Calculated properties

At the r2SCAN+rVV10 level, CaHf3O6F2 in P2/c shows an enthalpy of formation of -3.86 eV atom⁻¹.
At the r²SCAN level, Na2RaSiO4 in P21 shows an enthalpy of formation of -2.62 eV atom⁻¹.
At the GGA-PBE level, AlInO₃ in R3c shows an enthalpy of formation of -2.20 eV atom⁻¹.
According to r²SCAN, CaSi₃ in I4/mmm has an enthalpy of formation of -0.16 eV atom⁻¹.
At the r2SCAN+rVV10 level, Cr₂CCl₂ in R-3m shows an enthalpy of formation of -0.88 eV atom⁻¹.
According to r2SCAN+rVV10, LaTeBr in P4/nmm has an enthalpy of formation of -2.05 eV atom⁻¹.
At the HSEsol level, spinel zinc aluminum sulfide shows an enthalpy of formation of -1.21 eV atom⁻¹.
According to r2SCAN+U, Mn2FeF6 in P-1 has an enthalpy of formation of -2.77 eV atom⁻¹.
At the GGA-PBE level, antiperovskite K₃OCl shows an enthalpy of formation of -1.39 eV atom⁻¹.
At the r²SCAN level, BiEu₂Li₂Sb in P2₁/m shows an enthalpy of formation of -1.04 eV atom⁻¹.
According to r²SCAN, Na3Co2FeO6 in C2/m has an enthalpy of formation of -1.62 eV atom⁻¹.
At the GGA-PBE level, ULaSi₂Te₆ in P2/c shows an enthalpy of formation of -0.54 eV atom⁻¹.
At the r²SCAN level, Mn₃ClF in P3m1 shows an enthalpy of formation of -1.07 eV atom⁻¹.
At the r²SCAN level, TiSc₂Si in I-4 shows an enthalpy of formation of -0.46 eV atom⁻¹.
According to rev-vdW-DF2, SnS in Ama2 has an enthalpy of formation of -0.53 eV atom⁻¹. Experimentally, SnS (Pnma) has a formation enthalpy of -100 kJ/mol (298 K).
At the r2SCAN+rVV10 level, La₂GeI₂ in P-3m1 shows an enthalpy of formation of -1.49 eV atom⁻¹.
According to GGA-PBE, Ti3Ni3GaSi2 in P-62m has an enthalpy of formation of -0.71 eV atom⁻¹.
At the r²SCAN level, Hf₃Sc₄O₁₂ in R3 shows an enthalpy of formation of -3.82 eV atom⁻¹.
According to r²SCAN, ThPO₃F₃ in Cc has an enthalpy of formation of -3.48 eV atom⁻¹.
According to r2SCAN+U, CrB2O4 in P21/c has an enthalpy of formation of -2.42 eV atom⁻¹.
At the r2SCAN+rVV10 level, Cs₂C₁₄O₄ in P-1 shows an enthalpy of formation of -0.59 eV atom⁻¹.
According to HSE06, beta-scandium oxide hydroxide has an enthalpy of formation of -2.73 eV atom⁻¹. When ScO(OH) (orthorhombic) is measured, the formation enthalpy is -1093.3 kJ/mol (298 K).
At the GGA-PBE level, CuBrCl₈ in P-1 shows an enthalpy of formation of -0.15 eV atom⁻¹.
According to r²SCAN, BeFe₆B₂ in I4/mcm has an enthalpy of formation of -0.20 eV atom⁻¹.
According to r²SCAN, Ru₄Ba₇O₁₅Br₂ in R-3m has an enthalpy of formation of -2.25 eV atom⁻¹.
According to r2SCAN+rVV10, InGdTl₂Te₄ in I-42m has an enthalpy of formation of -0.75 eV atom⁻¹.
According to r2SCAN+U+rVV10, CsCoO2 in I-42d has an enthalpy of formation of -1.38 eV atom⁻¹.
At the GGA-PBE level, LiNbWO6 in P-421m shows an enthalpy of formation of -2.38 eV atom⁻¹.
At the r2SCAN+rVV10 level, RuLi₂F₆ in P4₂/mnm shows an enthalpy of formation of -2.59 eV atom⁻¹.
According to r2SCAN+rVV10, BiTlK₂Cl₆ in Fm-3m has an enthalpy of formation of -1.56 eV atom⁻¹.
At the r2SCAN+rVV10 level, CaMn2O4 in Cmcm shows an enthalpy of formation of -2.50 eV atom⁻¹.
According to GGA-PBE, TaRbB₂O₆ in Cm has an enthalpy of formation of -2.58 eV atom⁻¹.